compound  symmetry  case  method  remark  formation enthalpy [eV]
ordered Si2.25Ge0.75N4  P1  neutral Ge on the Si site (site 9 of 9), relative to the pure elements, supercell of 28 atoms  PW91  doubtful: it includes the strain energy of another functional's geometry  2.86
MgAl3B8  P6/mmm  neutral Mg vacancy, 48-atom cell, from the pure elements  PET-OMat-S (machine-learned potential)  -  1.17
ordered Sn0.125Si0.875  Amm2  neutral vacancy on the Sn sublattice, 32-atom host supercell, Sn-rich regime  DFT-LDA  doubtful: it includes the strain energy of another functional's geometry  2.47
MgZn2Te3  Imm2  neutral vacancy on the Mg sublattice, relative to the pure elements, supercell of 30 atoms  PET-OMat-S+D3(BJ) (machine-learned potential)  -  3.13
lithium bismuthate (LiBiO3)  R-3  neutral vacancy on the Bi sublattice, relative to the pure elements, supercell of 40 atoms  AM05  doubtful: it includes the strain energy of another functional's geometry  10.22
β-cobalt metal  -  neutral interstitial Co, relative to the pure elements, supercell of 27 atoms  DFT (PBEsol)  -  5.12
GeSiO4  C2221  neutral O vacancy (site 2 of 2), 24-atom cell, from the pure elements  SevenNet-0 (machine-learned potential)  -  4.25
rutile germanium(IV) oxide  P42/mnm  neutral H at an interstitial site, 24-atom host supercell, O-rich regime  DFT (PBEsol)  doubtful: it includes the strain energy of another functional's geometry  1.74
Zr2TaC  P63/mmc  neutral vacancy on the C sublattice, relative to the pure elements, supercell of 32 atoms  PET-OMAD-S (machine-learned potential)  -  2.05
zinc-blende indium monoantimonide  -  neutral vacancy on the Sb sublattice, 32-atom host supercell, In-rich regime  PBE+D3(BJ)  doubtful: it includes the strain energy of another functional's geometry  2.38
type-VIII clathrate elemental silicon  -  neutral vacancy (site 3 of 4), relative to the pure elements, supercell of 46 atoms  SevenNet-0 (machine-learned potential)  -  2.03
HfZr2TiSi8  Cm  neutral Zr vacancy (site 2 of 2), 36-atom cell, from the pure elements  DFT (PBEsol)  -  3.35
Ga5N2P2As  R3m  neutral H at an interstitial site, relative to the pure elements, supercell of 40 atoms  DFT (PBE)  doubtful: it includes the strain energy of another functional's geometry  0.32
K6MnSe4  P63mc  neutral Se vacancy (7-fold site), 44-atom cell, from the pure elements  DFT (PBE)  doubtful: it includes the strain energy of another functional's geometry  4.06
TiW  Pm-3m  neutral Ti-on-W antisite, 32-atom cell, Ti-rich  MACE-MPA-0 (machine-learned potential)  -  0.06
ordered Sc0.5In0.5N  P3m1  neutral O at an interstitial site, relative to the pure elements, supercell of 36 atoms  DFT-LDA  doubtful: it includes the strain energy of another functional's geometry  -0.51
CuGa2SiN4  P-6m2  neutral vacancy on the Si sublattice, relative to the pure elements, supercell of 32 atoms  TPSS  doubtful: it includes the strain energy of another functional's geometry  7.85
TaW2  Fmmm  neutral vacancy on the Ta sublattice, Ta-rich limit, 36-atom supercell under -1.2% (001) biaxial strain ({110} of the parent cubic lattice)  DFT (PBE)  -  3.64
hunchunite (Au2Pb)  -  neutral vacancy on the Pb sublattice, 24-atom host supercell, Pb-rich regime  DFT (PBEsol)  doubtful  0.95
cassiterite (tin(IV) oxide)  -  neutral vacancy on the Sn sublattice, +3% biaxial (001) strain, 24-atom supercell, O-rich conditions  DFT (PBE)  -  6.74
Ti4Si3Ge  Fmmm  neutral Si vacancy (next to 4 Si and 8 Ti), 32-atom cell, from the pure elements  PET-OMat-S (machine-learned potential)  -  2.04
rutile ruthenia  -  neutral C at an interstitial site, 24-atom host supercell, O-rich regime  DFT (PBEsol)  -  3.37
Pt3Ni5Si8  Cm  neutral vacancy on the Si sublattice (site 2 of 6), relative to the pure elements, supercell of 32 atoms  SevenNet-l3i5 (machine-learned potential)  -  1.26
ordered Sn0.2Ge0.8Se0.4Te0.6  Cm  neutral vacancy on the Te sublattice (site 1 of 3), relative to the pure elements, supercell of 30 atoms  DFT-LDA  doubtful: it includes the strain energy of another functional's geometry  3.06
dipotassium monosulfide (K2S)  Fm-3m  neutral interstitial K, 24-atom host supercell, K-rich regime  MACE-MPA-0 (machine-learned potential)  -  0.61
PdPtTe2Se2  P3m1  neutral vacancy on the Se sublattice (next to 3 Pt), relative to the pure elements, supercell of 24 atoms  PET-MAD-S 1.6 (machine-learned potential)  -  1.76
Si3Ge3N8  Pm  neutral N vacancy (site 2 of 8), 28-atom cell, from the pure elements  PBEsol+D3(BJ)  doubtful: it includes the strain energy of another functional's geometry  4.67
AlB2-type yttrium diboride  P6/mmm  neutral vacancy on the Y sublattice, 24-atom host supercell, Y-rich regime  MACE-MPA-0 (machine-learned potential)  -  3.71
GeSi2N4  P21/m  neutral vacancy on the N sublattice (site 3 of 4), relative to the pure elements, supercell of 28 atoms  SCAN  doubtful: it includes the strain energy of another functional's geometry  5.05
potassium chloroaurate (KAuCl4)  P21/c  neutral interstitial Au, relative to the pure elements, supercell of 24 atoms  PBEsol+D3(BJ)  doubtful: it includes the strain energy of another functional's geometry  1.01
Sc4AlInN6  Cmmm  neutral N vacancy (site 1 of 4), 24-atom cell, from the pure elements  AM05  doubtful: it includes the strain energy of another functional's geometry  2.23
MnZnS2  Cm  neutral vacancy on the Zn sublattice, relative to the pure elements, supercell of 32 atoms  r2SCAN meta-GGA  doubtful: it includes the strain energy of another functional's geometry  3.67